First-principles data

Formula  Symmetry  System  experiment  Functional  Remark  Result
Ge₃Sn  Cm  -  -  GFN1-xTB (tight binding)  -  volume 26 Å^3/atom
In₄AlSb₅(112̄0) surface  R3m  slab thickness = 6.8 Å  -  PBEsol  -  electron affinity χ 4.6 eV
MoSeTe  Pmn2₁  sheet, 2 layers thick  -  HSEsol  doubtful  electron affinity χ 5.0 eV
In₂Ga₂As₃Sb  Pm  -  -  PBEsol  -  lattice parameter along the a axis 6.909 Å; unit-cell parameter b 4.207 Å; c 7.366 Å; density ρ 5.551 g/cm3; average nearest-neighbor distance 2.535 Å; β angle of the conventional unit cell 90.20 °
β-InSe  P63/mmc  neutral Se vacancy, under +1.5% of biaxial strain in the (0001) plane, 32-atom cell, In-rich  -  MACE-MPA-0+D3(BJ) (machine-learned potential)  -  E_form 1.5 eV
CdSnP₂ (cadmium tin phosphide)  R3m  In_Sn center, substitution level 1/7  -  PBE  -  substitutional energy -0.2 eV
Si₅C₃Ge₂(100) surface  C2  slab thickness = 3.8 Å  -  PBE  doubtful: it includes the strain energy of another functional's geometry  surface energy per unit area 1.5 J/m²
Ga₃PO₇  R3m  Va_Ga (q = 0) center, 33-atom host supercell, chemical potentials taken from the elemental phases  -  PBE+D3(BJ)  doubtful: it includes the strain energy of another functional's geometry  E_form 9.6 eV
2H-tungsten telluride  -  -  WTe2 (Pmn21): formation enthalpy -38 kJ/mol, or -0.131 eV/atom (single crystal, 298.15 K, fluorine combustion calorimetry)  LDA  doubtful: it includes the strain energy of another functional's geometry  ΔE_f 0.0 eV/atom
HfTiC₂(010) surface  Pmmn  slab thickness = 4.5 Å  -  PBE  -  work function Φ 3.4 eV
Ga3AlAs4  P3m1  (11-20) surface, 10.0 Å film  -  r2SCAN  -  E_vac − E_VBM 5.4 eV
Ge₂STe  Cm  Cu_Ge center (site 4 of 4), substitution level 1/16  -  PBE  -  calculated largest gap near E_F 0.384 eV; calculated HOMO-LUMO energy gap ΔE_HL 0.000 eV
Y2AlGaO6  R3  -  -  r2SCAN  -  B_0 151 GPa
TaN  P63/mmc  -  -  PBE  -  mean density of states in a window of roughly ±0.4 eV centred on E_F 0.158 states/eV per atom
CdCl2  Pnnm  (001) surface, 7.8 Å film  -  HSE06  -  E_vac − E_VBM 8.7 eV
PbSnS₂(112̄0) surface  R3̄m  slab thickness = 8.4 Å  -  HSEsol  -  E_vac − E_VBM 5.0 eV
wurtzite gallium(III) arsenide(112̄0) surface  P6₃mc  slab thickness = 10.2 Å  GaAs (F-43m): ionisation energy 5.47 eV (vacuum-cleaved surface)  r2SCAN+D4  -  E_vac − E_VBM 5.4 eV
MnSe (manganese(II) selenide)  P6₃/mmc  (101̄0)-oriented surface, slab thickness = 6.5 Å  -  LDA  not the ground state  magnetic moment per atom 1.9 Bohr magnetons per atom
B₆As₂PSb₃  P31m  -  -  PBE  -  directionally averaged hole effective mass (harmonic mean) 0.308 m0; Voigt–Reuss–Hill shear modulus 102.5 GPa; isotropic Young's modulus in the Voigt–Reuss–Hill (VRH) scheme 236.9 GPa; highest Γ-point phonon frequency of the simulation cell 707.4 cm-1; enthalpy of mixing ΔH_mix from the P3m1 end members B₂PSb and B₂AsSb -5.413 meV atom⁻¹; ν_H 0.156
Ge₂SSe  -  Va_S (q = 0) center in a sheet, calculated in a cell of 36 atoms  -  HSE06@PBE  -  calculated largest gap near E_F 1.022 eV; calculated HOMO-LUMO energy gap ΔE_HL 1.022 eV
SiGe(100) surface  Ama2  9.8 Å slab, dangling bonds saturated with H  -  WC  -  electron affinity χ 3.4 eV
TiTaRu₂(110) surface  P4/mmm  slab thickness = 4.4 Å  -  LDA (VWN)  -  mean density of states in a window of roughly ±0.2 eV centred on E_F 0.800 states/eV per atom
TlBiS2  R-3m  neutral Bi-on-Tl antisite, under +1.5% of biaxial strain in the (0001) plane, 28-atom cell  -  PBE  -  average outward displacement of the defect's nearest neighbors -0.253 Å; largest displacement of a host atom 0.266 Å
Fe2P-type Pt2Ge  P-62m  -  -  PBE  -  mean density of states in a window of roughly ±0.2 eV centred on E_F 0.223 states/eV per atom